DFT results

At the rMS-RPBEl level, La2Zn3GaGe4 (lanthanum zinc gallium germanide) (P-4m2) shows a density of electronic states g(E) within roughly 0.4 eV on either side of the Fermi level of 0.340 states/eV per atom.
At the DFT-r2SCAN level, neutral Ti on the Rh site (TiRh) in TiRhCu4 intermetallic (F-43m) (relative to the pure elements, supercell of 24 atoms) shows a formation enthalpy of 0.81 eV.
According to PET-OMat-S (machine-learned potential), Sr4Mg2BiP3 (strontium magnesium bismuth phosphide) (Cm) has a formation energy of -0.95 eV/atom.
At the DFT-HSE06 level, Cu incorporated on the Si sublattice (CuSi) (site 2 of 2) in α-strontium metasilicate (C2/c) (1/6 substitution) shows a computed largest eigenvalue gap in the neighborhood of the Fermi level of 3.121 eV, a computed energy gap between occupied and unoccupied states of 2.006 eV, a cell spin magnetic moment of 3 μ_B and a largest atomic spin magnetic moment of 1.018 μ_B.
At the DFT-PBEsol level, the (100) surface of FeCo5Zn2 (I4/mmm) (7.9 Å film) shows a surface formation energy of 2.32 J/m2.
According to HSE03, S substituting for Se in Sc5CSe4 (I4/m) (1 in 12) has a density of electronic states g(E) within roughly 0.4 eV on either side of the Fermi level of 0.405 states/eV per atom.
According to DFT-HSE06, the (010) face of Cu2 In1 S2 Se1 (Cc) (11.6 Å thick film) has a vacuum work function of 5.99 eV.
According to DFT-r2SCAN, CoCu2Al4 intermetallic (Cm) has a softest optical mode frequency at q = 0 (negative if unstable) of 91.04 cm⁻¹.
According to BEEF-vdW, Ti5NbCo4 (P4/mmm) has a net spin moment of 0.32 Bohr magnetons per atom.
According to DFT-PBEsol, the (100) face of Ge3 Se1 Sn2 Te4 (Imm2) (8.4 Å thick film) has a computed minimum direct band gap of 0.275 eV.
According to DFT-HSE06, a neutral Sc-site vacancy (VSc) in Sb1 Sc2 Te1 (R-3m) (28 atoms/cell) has a density of electronic states g(E) within roughly 0.4 eV on either side of the Fermi level of 0.330 states/eV per atom.
At the DFT-HSE06 level, a neutral Rh-site vacancy (VRh) (site 1 of 3) in La2Rh4CuSn3 intermetallic (P-4m2) (30 atoms/cell) shows a density of electronic states g(E) within roughly 0.4 eV on either side of the Fermi level of 0.460 states/eV per atom.
At the DFT-HSE06 level, the (100) face of CaMgGe (calcium magnesium germanide) (Pnma) (18.5 Å thick film) shows a computed energy gap of 0.43 eV.
At the PET-MAD-S 1.6 (machine-learned potential) level, neutral As on the S site (AsS) (site 1 of 2) in As4 S3 Sc8 (C2/m) (relative to the pure elements, supercell of 30 atoms) shows a formation enthalpy of 1.24 eV.
According to DFT-HSE06, the (100) face of Ir3Co intermetallic (I4/mmm) (3.7 Å thick film) (remark: doubtful: it includes the strain energy of another functional's geometry) has a surface formation energy of 2.80 J/m2.
According to DFT-PBEsol, the (010) surface of M-type GdTaO4 (C2/c) (16.5 Å film) has a largest atomic spin magnetic moment of 6.871 μ_B.
According to BEEF-vdW, the (110) face of Cl1 O2 Sb1 Sr1 (P2_1/m) (10.5 Å thick film) has a computed minimum direct band gap of 3.263 eV.
At the DFT-PBEsol level, the (010) surface of HfZr3Nb (P-1) (14.0 Å film) shows a vacuum work function of 3.83 eV.
According to DFT-HSE06, a (001) film of Ba2Sr2Zn (about 13 Å thick (on the ordered crystal's own axes)) has a density of electronic states g(E) within roughly 0.2 eV on either side of the Fermi level of 1.001 states/eV per atom.
According to r2SCAN+rVV10, a neutral Pb-on-Se antisite in MgPbSSe (P-6m2) (32-atom cell) (remark: doubtful) has a cell spin magnetic moment of 0.152 μ_B and a largest atomic spin magnetic moment of 0.049 μ_B.
At the optB88-vdW level, the (110) surface of V2NbTa2C5 (I4/mmm) (8.7 Å film) shows a vacuum work function of 3.89 eV.
According to DFT-r2SCAN, a neutral Nb-site vacancy (VNb) (site 1 of 3) in Zr4TaNb3N8 (zirconium tantalum niobium nitride) (Amm2) (32 atoms/cell) has an average outward displacement of the defect's nearest neighbors of 0.100 Å and a maximum host-atom displacement of 0.129 Å.
At the DFT-HSE06 level, MgYSc2Cu4 (R-3m) shows a density of electronic states g(E) within roughly 0.4 eV on either side of the Fermi level of 0.494 states/eV per atom.
At the r2SCAN+rVV10 level, the (001) face of NiCu3 intermetallic (Pmmn) (17.2 Å thick film) shows a vacuum work function of 4.86 eV.